DFT results

Zr2TaTe6 (space group #12), atomically thin sheet, 1-layer-thick film | r2SCAN+D3(BJ) | average distance from each atom to its closest neighbor: 2.851 Å | thickness d from the bottommost to the topmost atom: 3.659 Å | lattice constant a: 3.877 Å | b-axis lattice constant: 20.21 Å
V3PO7, (11-20)-oriented slab, roughly 8 angstroms thick, using the ordered phase's crystallographic axes, outermost vanadium atoms replaced by manganese | PBEsol | electron work function: 4.25 eV
Sc2Zn2O5 (space group R3m), neutral Zn-on-Sc antisite (5-fold site), 36-atom cell, from the pure elements | r2SCAN+rVV10 | ΔE_f: 6.29 eV
Li4CuNBr2 (space group #71), (100) surface, 3.6 Å thick | HISS+SOC (remark: doubtful: it includes the strain energy of another functional's geometry) | surface energy per unit area: 0.60 J/m2
IrZn2Ge (space group #194), (0001) surface, 4.1 Å thick | PBEsol (remark: doubtful) | electron work function: 3.67 eV
Ca2GeS4 (space group #4) | HSE06 | calculated maximum gap around the Fermi energy: 3.546 eV | calculated HOMO-LUMO gap: 3.546 eV
Ge7S2SeTe4 (space group Cm), neutral S vacancy (site 1 of 2), 42-atom cell, from the pure elements | BEEF-vdW (remark: doubtful: it includes the strain energy of another functional's geometry) | ΔE_f: 1.83 eV
SrHOI (space group #186), tellurium atom occupying an iodine lattice site (Te_I), on 1 of 8 sublattice sites | r2SCAN | lattice constant a: 4.257 Å | unit-cell parameter c: 11.61 Å | average distance from the impurity site to the 13 nearest atoms: 3.533 Å | volumetric strain based on volume per atom: -0.102 %
Sr2Pd4BiSb (space group #15) | vdW-DF-C09 | electronic density of states near the Fermi level (within about 0.4 eV): 0.442 states/eV per atom
Ti2AlC (space group #160), (11-20) surface, 7.6 Å thick | LDA | calculated VBM–CBM gap: 0.00 eV [experiment: bulk Ti2AlC (MAX phase, P63/mmc): band gap 0 eV (a metal, no gap)]
Co3Ga2Al2 (space group #166) | r2SCAN | lattice constant a: 3.997 Å | unit-cell parameter c: 19.25 Å | crystallographic density D_x: 6.923 g/cm³ | average distance from each atom to its closest neighbor: 2.415 Å | shortest interatomic distance: 2.400 Å
WPt2Ni2 (space group C2/m) | r2SCAN | lattice constant a: 8.320 Å | b-axis lattice constant: 3.726 Å | unit-cell parameter c: 5.990 Å | crystallographic density D_x: 17.14 g/cm³ | average distance from each atom to its closest neighbor: 2.591 Å | conventional unit cell angle β: 133.8 deg